Computed values

Compound & Space group & System & Method & Result \\
\hline
As1 O6 Sb1 U1 & Cm, No. 8 & - & HLE16 & calculated smallest direct gap 0.926 eV \\
Ca4Au2Ge & R-3m & (10-11) surface, 8.6 Å film & r2SCAN+rVV10 & average DOS within approximately ±0.2 eV of the Fermi level 0.348 states/eV per atom \\
F5 Fr4 Tl1 & I4, No. 79 & $\mathrm{Cl_{F}}$ (5-fold site), 1/15 substitution & r2SCAN+rVV10 & ΔE$_{sub}$ 1.79 eV \\
C3 Hf1 Nb2(10$\bar{1}$0) & P$\bar{3}$m1, No. 164 & 5.5 Å thick & r2SCAN+SOC & surface formation energy 3.74 J m⁻² \\